Task: estimate the DFT-r2SCAN result for wurtzite GaN with 8.33% Li and 8.33% Ta on the cation sublattice (zero stress, single Ga40Li4Ta4N48 SQS, monodomain state) (remark: not checked against measurements).
Answer: piezoelectric constant e33 0.75 C m⁻², piezoelectric constant e31 -0.41 C m⁻², piezoelectric constant e15 -0.20 C m⁻² and e31,f piezoelectric coefficient of a substrate-clamped film -0.65 C m⁻²

Task: estimate the r2SCAN+rVV10 result for polar orthorhombic (Pca21) Hf0.5Zr0.5O2 with Gd on 6.25% of the cation sites, Sc on 6.25% of the cation sites and compensating vacancies on 3.12% of the O sites (stress-free, one quasi-random Hf14Zr14Gd2Sc2O62 cell, single domain, axis 1 the long one and 3 along the polarization as counted from fluorite) (remark: not checked against measurements; the polar phase is strongly distorted; functionals disagree widely).
Answer: piezoelectric constant e33 0.03 C m⁻²